{"compound": "AuLaOSe", "space_group": "P4bm, #100", "method": "r2SCAN shifted to the HSE06 gap", "ordinary refractive index at 589 nm": 3.22, "refractive index along the c axis at 589 nm": 3.11}
{"compound": "MgC20N2F28", "space_group": "P-1, #2", "method": "r2SCAN+rVV10 shifted to the HSE06 gap", "refractive index at 589 nm at 31° to the c axis": 1.45, "refractive index n at 45° from [100] (λ = 589 nm)": 1.63, "589 nm refractive index along an indicatrix axis inclined at 47° to b": 1.69}
{"compound": "KTlS3", "space_group": "Cmc21", "method": "r2SCAN+rVV10 shifted to the HSE06 gap", "n (E ∥ a, λ = 589 nm)": 3.05, "refractive index nb at 589 nm": 2.52, "refractive index along the c axis at 589 nm": 2.68}
{"compound": "LiNbTe3O12", "space_group": "P2", "method": "r2SCAN shifted to the HSE06 gap", "n (E ∥ a, λ = 589 nm)": 1.95, "refractive index nb at 589 nm": 2.02, "refractive index along the c axis at 589 nm": 2.05}
{"compound": "InCa2NaF8", "space_group": "Pmmm, #47", "method": "r2SCAN shifted to the HSE06 gap", "n (E ∥ a, λ = 589 nm)": 1.47, "refractive index nb at 589 nm": 1.48, "refractive index along the c axis at 589 nm": 1.49}
{"compound": "Ba3CaSn2", "space_group": "Ibam", "method": "r2SCAN shifted to the HSE06 gap", "n (E ∥ a, λ = 589 nm)": 3.94, "refractive index nb at 589 nm": 4.53, "refractive index along the c axis at 589 nm": 3.77}
{"compound": "Ga2CaBr8", "space_group": "C2/m, #12", "method": "r2SCAN+rVV10 shifted to the HSE06 gap", "refractive index nb at 589 nm": 1.82, "refractive index at 589 nm at 28° to the c axis": 1.86, "refractive index n at 23° from [100] (λ = 589 nm)": 1.88}
{"compound": "CdLa2Cl8", "space_group": "C2/m, #12", "method": "r2SCAN+rVV10 shifted to the HSE06 gap", "refractive index at 589 nm at 33° to the c axis": 1.84, "refractive index n at 35° from [100] (λ = 589 nm)": 1.90, "refractive index nb at 589 nm": 1.94}
{"compound": "LiAg2RhBr6", "space_group": "R3", "method": "r2SCAN+rVV10 shifted to the HSE06 gap", "ordinary refractive index at 589 nm": 2.59, "refractive index along the c axis at 589 nm": 2.52}
{"compound": "Tl3Nd2PmSe6", "space_group": "C2/m", "method": "r2SCAN+rVV10 shifted to the HSE06 gap", "refractive index nb at 589 nm": 2.99, "n (E ∥ a, λ = 589 nm)": 2.99, "refractive index n for 589 nm light polarised normal to (001)": 3.05}
{"compound": "C16H12BrMnN2O3S", "space_group": "P-1", "method": "r2SCAN+rVV10 shifted to the HSE06 gap", "refractive index n at 41° from [100] (λ = 589 nm)": 1.86, "589 nm refractive index along an indicatrix axis inclined at 27° to b": 1.98, "refractive index at 589 nm at 40° to the c axis": 2.19}
{"compound": "PtCsAtO6", "space_group": "P312, #149", "method": "r2SCAN shifted to the HSE06 gap+SOC", "ordinary refractive index at 589 nm": 3.72, "refractive index along the c axis at 589 nm": 2.04}